Simulation summary

r2SCAN+rVV10 gives TiO2:Al (rutile, 2 Al_Ti + 1 V_O in 16 f.u.) (lowest arrangement found, stress-free, space group Fmm2, the ideal rutile cell's axes a ≤ b) (remark: not checked against measurements; functionals disagree on whether it's polar; the cell is polar, so this may be a frozen ferroelectric's response; undoped rutile TiO2 comes out much too soft; includes local shifts around the defects) a polarization estimated from nominal ionic charges of 7.5 μC/cm2. DFT-PBEsol gives SrTiO3 perovskite ((001) film clamped to the lattice of SrRuO3, space group Cc, pseudocubic axes a ≤ b) (remark: not checked against measurements; functionals disagree on how polar it is; the cell is polar, so this may be a frozen ferroelectric's response; its symmetry isn't settled; omits the quantum motion that keeps real SrTiO3 non-polar) a polarization estimated from nominal ionic charges of 14.2 μC/cm2. DFT (LDA) predicts that the 8-formula-unit SrTiO3 perovskite supercell with 6 Ca substituted for Sr (single SQS, zero stress, space group P42mc, pseudocubic axes a ≤ b ≤ c) (remark: not checked against measurements; the perovskite cell's tilts and polarity may come from its cation order; the cell is polar, so this may be a frozen ferroelectric's response; omits the quantum motion that keeps real SrTiO3 non-polar; includes local shifts around the defects) has a polarization estimated from nominal ionic charges of 22.3 μC/cm2. DFT (LDA) gives perovskite SrTiO3 ((111) film at -1% biaxial strain, space group P-1, pseudocubic axes a ≤ b ≤ c) (remark: not checked against measurements; functionals disagree on whether it's polar; the soft mode is very sensitive to the pseudopotentials; omits the quantum motion that keeps real SrTiO3 non-polar) a polarization estimated from nominal ionic charges of 0.0 μC/cm2. DFT-PBEsol predicts that Hf-alloyed anatase TiO2 with 1 Hf on the Ti sublattice per 8 formula units ((101) film at +2% biaxial strain, space group P1, the ideal anatase cell's axes) (remark: not checked against measurements; the cell is polar, so this may be a frozen ferroelectric's response; includes local shifts around the defects) has a polarization estimated from nominal ionic charges of 2.2 μC/cm2. DFT-PBEsol gives anatase-phase TiO2 in which 1 In and 1 P replace Ti atoms in a cell of 8 formula units (stress-free Cm phase, most stable arrangement tested, ideal anatase frame with a ≤ b) (remark: not checked against measurements; the cell is polar, so this may be a frozen ferroelectric's response; includes local shifts around the defects) a polarization estimated from nominal ionic charges of 13.8 μC/cm2. DFT (LDA) gives perovskite KNbO3 ((001) film at -3% biaxial strain, space group P4mm, pseudocubic axes a ≤ b) (remark: not checked against measurements; the cell is polar, so this may be a frozen ferroelectric's response) a polarization estimated from nominal ionic charges of 34.6 μC/cm2. r2SCAN+rVV10 predicts that Ruddlesden-Popper Sr4Ti3O10 with 1 La for Sr and 1 Al for Ti in 2 formula units (lowest arrangement found, stress-free, space group C2, the ideal Ruddlesden-Popper cell's axes a ≤ b) (remark: not checked against measurements; the soft mode is very sensitive to the pseudopotentials; includes local shifts around the defects) has a polarization estimated from nominal ionic charges of 0.8 μC/cm2. r2SCAN+rVV10 gives rutile TiO2 with 1 Al for Ti and 1 Ta for Ti in 8 formula units (lowest arrangement found, (101) film clamped to the lattice of SnO2, space group P1, the ideal rutile cell's axes) (remark: not checked against measurements; for one orientation of the dopants; the cell is polar, so this may be a frozen ferroelectric's response; undoped rutile TiO2 comes out much too soft; includes local shifts around the defects) a polarization estimated from nominal ionic charges of 5.4 μC/cm2. r2SCAN+rVV10 predicts that a (111)-oriented SrTiO3/CaTiO3 perovskite superlattice (repeated bilayers of 3 and 1 cation planes, free of stress, P1 symmetry, pseudocubic axes a, b, c from shortest to longest) (remark: not checked against measurements; functionals disagree on how polar it is; the cell is polar, so this may be a frozen ferroelectric's response; omits the quantum motion that keeps real SrTiO3 non-polar) has a polarization estimated from nominal ionic charges of 15.7 μC/cm2. DFT-PBEsol predicts that (Al, F) co-doped rutile TiO2 with 1 Al replacing Ti and 1 F replacing O in 8 formula units (lowest-energy arrangement considered, +2% biaxial epitaxial strain, (001) film, space group Cm, No. 8, ideal rutile axes ordered a ≤ b) (remark: not checked against measurements; the cell is polar, so this may be a frozen ferroelectric's response; undoped rutile TiO2 comes out much too soft; includes local shifts around the defects) has a polarization estimated from nominal ionic charges of 11.1 μC/cm2. r2SCAN+rVV10 gives rutile-phase TiO2 with 1 substitutional Zr on the Ti sublattice per 8-formula-unit supercell ((101)-oriented film, in-plane lattice fixed to that of MoO2, space group P1, axes as in undistorted rutile) (remark: not checked against measurements; for one orientation of the dopants; the cell is polar, so this may be a frozen ferroelectric's response; undoped rutile TiO2 comes out much too soft; includes local shifts around the defects) a polarization estimated from nominal ionic charges of 8.7 μC/cm2.